First-principles data

According to transition-state theory on optB88-vdW//r2SCAN+rVV10, the reaction [C4H10O3P]* + Ru(PhEt)(Et-chd) → [C4H10O3P]Ru(PhEt)* + Et-chd (Ru(PhEt)(Et-chd) = (1-ethyl-1,4-cyclohexadiene)(ethylbenzene)ruthenium) at a full inhibitor layer of butylphosphonic acid (bound by BuPO3H2 + OH* → PC4H10O3* + H2O; 3.4 per nm²) on a-SiO2 with a surface OH coverage of 4.1 per nm² (1.45 nm² cell, gas at 10 Pa) (remark: not checked against measurements; no saddle was found; one patch of a glass that a learned potential made; the products lie above the transition state; the slab has a lower form; with estimated vibrations) has a log10 of the net rate per site in s⁻¹, ignoring competing reactions (150 °C) of -26.4, a log10 of the net rate per site in s⁻¹, ignoring competing reactions (250 °C) of -20.6 and a log10 of the net rate per site in s⁻¹, ignoring competing reactions (350 °C) of -16.6.